Calculated properties

With DFT (LDA), we obtain for an anatase TiO2 supercell of 12 formula units containing 4 Ta substituted for Ti and 1 Ti vacancy (lowest arrangement found, stress-free, space group P1, the ideal anatase cell's axes a ≤ b, single domain at 0 K and fixed strain) (remark: the same calculation in r2SCAN+rVV10 missed its lab check) a large-signal permittivity along b over ±1 MV/cm of 50.2, a polarisation response to a 1 MV/cm field along b, in the less polarisable sense of 4.27 μC cm⁻², a Wst (1 MV/cm, E ∥ b, stiffer sense) of 2.11 J/cm³, an induced polarization ΔP at E = 1 MV/cm in the more polarizable sense of b of 4.44 μC cm⁻² and an energy-storage density W at E = 1 MV/cm (E ∥ b, softer polarity) of 2.21 J/cm³.
Calculations on perovskite-phase BaSnO3 ((001) film at -1% biaxial strain, space group I4/mcm, pseudocubic axes a ≤ b, single domain at 0 K and fixed strain) with DFT (LDA) (remark: not checked against measurements; functionals give different space groups) yield a cross-plane relative permittivity εr from the D–E chord between ±1 MV/cm of 20.2, an out-of-plane induced polarization at 1 MV/cm of 1.70 μC cm⁻² and an out-of-plane energy storage density at 1 MV/cm of 0.86 J/cm³.
With DFT-PBEsol, we obtain for rs-MgO (16-f.u. supercell, 4 Mg replaced with Be) (lowest arrangement found, stress-free, space group Pmn21, pseudocubic axes a ≤ b ≤ c, single domain at 0 K and fixed strain) (remark: not checked against measurements; r2SCAN+rVV10 misses the rise in permittivity seen in real (Be,Mg)O films) an effective k value along c over ±1 MV/cm of 9.08, a ΔPc at 1 MV/cm of 0.72 μC cm⁻² and a stored energy density at 1 MV/cm along the c axis of 0.36 J/cm³.
Calculations on (Y, F) co-substituted perovskite SrTiO3 (1 Y on Ti sites and 1 F on O sites per 8 formula units) (lowest arrangement found, stress-free, space group P1, pseudocubic axes a ≤ b ≤ c, single domain at 0 K and fixed strain) with DFT (LDA) (remark: the same calculation in r2SCAN+rVV10 missed its lab check; the field probably drives it into or near another form; the cell is polar, so this may be a frozen ferroelectric's response; omits the quantum motion that keeps real SrTiO3 non-polar) yield an εr along a between E = −1 and +1 MV/cm of 170, an electric-field-induced polarisation at 1 MV/cm along the stiffer of the ±a directions of 5.42 μC cm⁻², a stored energy density at 1 MV/cm along a (stiffer field polarity) of 2.53 J/cm³, a change in a-axis polarization from 0 to 1 MV/cm for the field polarity with the larger response of 24.52 μC cm⁻² and a Wst (1 MV/cm, E ∥ a, softer sense) of 13.17 J/cm³.
With r2SCAN+rVV10 with PBEsol's Born charges and ε∞, we obtain for TiO2:Al,F (rutile, 1 Al_Ti + 1 F_O in 8 f.u.) (lowest arrangement found, (110) film at +2% biaxial strain, space group P1, the ideal rutile cell's axes a ≤ b, single domain at 0 K and fixed strain) (remark: this method missed its lab check; the cell is polar, so this may be a frozen ferroelectric's response; undoped rutile TiO2 comes out much too soft) a cross-plane relative permittivity εr from the D–E chord between ±1 MV/cm of 76.3, a field-induced polarization perpendicular to the film at 1 MV/cm, for the stiffer field polarity of 5.58 μC cm⁻² and an out-of-plane energy storage density at 1 MV/cm (stiffer polarity) of 2.67 J/cm³.
Calculations on perovskite SrTiO3 with 1 Ba for Sr in 4 formula units ((110) film at +2% biaxial strain, space group Pm, pseudocubic axes a ≤ b, single domain at 0 K and fixed strain) with DFT-PBEsol (remark: the same calculation in r2SCAN+rVV10 missed its lab check; for one orientation of the dopants; the field probably drives it into or near another form; the cell is polar, so this may be a frozen ferroelectric's response; omits the quantum motion that keeps real SrTiO3 non-polar) yield a cross-plane relative permittivity εr from the D–E chord between ±1 MV/cm of 293, an out-of-plane induced polarization at 1 MV/cm of 25.86 μC cm⁻² and an out-of-plane energy storage density at 1 MV/cm of 12.50 J/cm³.
Calculations on perovskite-phase KTaO3 ((001) film at -3% biaxial strain, space group P4mm, pseudocubic axes a ≤ b, single domain at 0 K and fixed strain) with DFT-PBEsol (remark: the same calculation in r2SCAN+rVV10 missed its lab check; functionals give different space groups; the soft mode is very sensitive to the pseudopotentials) yield a cross-plane relative permittivity εr from the D–E chord between ±1 MV/cm of 15.7, a field-induced polarization perpendicular to the film at 1 MV/cm, for the stiffer field polarity of 1.28 μC cm⁻² and an out-of-plane energy storage density at 1 MV/cm (stiffer polarity) of 0.63 J/cm³.
Calculations on the Ruddlesden–Popper (RP) compound Sr2TiO4 ((001) film at +3% biaxial strain, space group Aea2, the ideal Ruddlesden-Popper cell's axes a ≤ b, single domain at 0 K and fixed strain) with DFT-PBEsol (remark: the same calculation in r2SCAN+rVV10 missed its lab check; functionals give different space groups; the cell is polar, so this may be a frozen ferroelectric's response) yield a cross-plane relative permittivity εr from the D–E chord between ±1 MV/cm of 16.8, an out-of-plane induced polarization at 1 MV/cm of 1.40 μC cm⁻² and an out-of-plane energy storage density at 1 MV/cm of 0.70 J/cm³.
With DFT (LDA), we obtain for perovskite SrTiO3 with 6 Sr replaced by Ba in a supercell of 8 formula units (one quasi-random cell, stress-free, space group Cm, pseudocubic axes a ≤ b ≤ c, single domain at 0 K and fixed strain) (remark: the same calculation in r2SCAN+rVV10 missed its lab check; seems to include a switch that may be irreversible; the cell is polar, so this may be a frozen ferroelectric's response; omits the quantum motion that keeps real SrTiO3 non-polar) an εr along a between E = −1 and +1 MV/cm of 245, an electric-field-induced polarisation at 1 MV/cm along the stiffer of the ±a directions of 8.81 μC cm⁻², a stored energy density at 1 MV/cm along a (stiffer field polarity) of 3.63 J/cm³, a change in a-axis polarization from 0 to 1 MV/cm for the field polarity with the larger response of 34.41 μC cm⁻² and a Wst (1 MV/cm, E ∥ a, softer sense) of 3.05 J/cm³.
Calculations on TiO2:Be,F (rutile, 1 Be_Ti + 2 F_O in 16 f.u.) (lowest arrangement found, stress-free, space group P1, the ideal rutile cell's axes a ≤ b, single domain at 0 K and fixed strain) with DFT (LDA) (remark: the same calculation in r2SCAN+rVV10 missed its lab check; the rutile cell is partly reconstructed; the rutile cell can't hold a distortion that may lower it; undoped rutile TiO2 comes out much too soft) yield an effective k value along c over ±1 MV/cm of 131, an induced dipole moment per unit volume at 1 MV/cm along +c or −c, whichever is dielectrically stiffer of 11.48 μC cm⁻², a dielectric energy density at 1 MV/cm along the stiffer of the ±c directions of 5.64 J/cm³, an induced polarization P_ind at E = 1 MV/cm (along c, softer polarity) of 11.56 μC cm⁻² and a stored energy density at 1 MV/cm along c (softer field polarity) of 5.72 J/cm³.
With r2SCAN+rVV10 with PBEsol's Born charges and ε∞, we obtain for the anatase modification of TiO2 ((001) film clamped to the lattice of CaRuO3, space group I41/amd, the ideal anatase cell's axes a ≤ b, single domain at 0 K and fixed strain) (remark: this method missed its lab check) a cross-plane relative permittivity εr from the D–E chord between ±1 MV/cm of 27.2, an out-of-plane induced polarization at 1 MV/cm of 2.32 μC cm⁻² and an out-of-plane energy storage density at 1 MV/cm of 1.16 J/cm³.
With DFT (LDA), we obtain for rutile TiO2 ((111) film strained 50% of the way to the lattice of IrO2, space group C2/m, the ideal rutile cell's axes a ≤ b, single domain at 0 K and fixed strain) (remark: the same calculation in r2SCAN+rVV10 missed its lab check; its symmetry isn't settled; undoped rutile TiO2 comes out much too soft) a cross-plane relative permittivity εr from the D–E chord between ±1 MV/cm of 255, an out-of-plane induced polarization at 1 MV/cm of 22.46 μC cm⁻² and an out-of-plane energy storage density at 1 MV/cm of 10.02 J/cm³.
With r2SCAN+rVV10 with PBEsol's Born charges and ε∞, we obtain for perovskite SrTiO3 with 1 Zn for Sr in 4 formula units (stress-free, space group Pm, pseudocubic axes a ≤ b ≤ c, single domain at 0 K and fixed strain) (remark: this method missed its lab check; the cell is polar, so this may be a frozen ferroelectric's response; omits the quantum motion that keeps real SrTiO3 non-polar) a large-signal permittivity along b over ±1 MV/cm of 87.7, a field-induced polarization along b at 1 MV/cm of 7.68 μC cm⁻² and a volumetric capacitive energy density at 1 MV cm⁻¹ along b of 3.63 J/cm³.
With DFT (LDA), we obtain for perovskite SrTiO3 with 7 Ti replaced by Zr in a supercell of 8 formula units (one quasi-random cell, stress-free, space group P-1, pseudocubic axes a ≤ b ≤ c, single domain at 0 K and fixed strain) (remark: not checked against measurements; omits the quantum motion that keeps real SrTiO3 non-polar) a large-signal permittivity along b over ±1 MV/cm of 53.5, a field-induced polarization along b at 1 MV/cm of 4.65 μC cm⁻² and a volumetric capacitive energy density at 1 MV cm⁻¹ along b of 2.25 J/cm³.
With DFT-PBEsol, we obtain for a rutile TiO2/SiO2 (101) superlattice (1 and 3 cation planes in turn, stress-free, space group P21, the ideal rutile cell's axes, single domain at 0 K and fixed strain) (remark: the same calculation in r2SCAN+rVV10 missed its lab check; functionals disagree on how polar it is; the cell is polar, so this may be a frozen ferroelectric's response; undoped rutile TiO2 comes out much too soft) a dielectric constant κ normal to the layers, averaged over the field range ±1 MV/cm of 16.7, a change in cross-plane polarization from 0 to 1 MV/cm of 1.39 μC cm⁻² and an energy storage density (ESD) for a cross-plane field of 1 MV/cm of 0.70 J/cm³.
Calculations on anatase-phase TiO2 with 1 Er substituted for Ti and 1 H inserted interstitially in a cell of 8 formula units (lowest arrangement found, stress-free, space group Cm, the ideal anatase cell's axes a ≤ b, single domain at 0 K and fixed strain) with r2SCAN+rVV10 with PBEsol's Born charges and ε∞ (remark: this method missed its lab check; functionals disagree on whether it's polar; the cell is polar, so this may be a frozen ferroelectric's response) yield a large-signal permittivity along b over ±1 MV/cm of 74.2, a polarisation response to a 1 MV/cm field along b, in the less polarisable sense of 5.59 μC cm⁻², a Wst (1 MV/cm, E ∥ b, stiffer sense) of 2.43 J/cm³, an induced polarization ΔP at E = 1 MV/cm in the more polarizable sense of b of 7.38 μC cm⁻² and an energy-storage density W at E = 1 MV/cm (E ∥ b, softer polarity) of 2.91 J/cm³.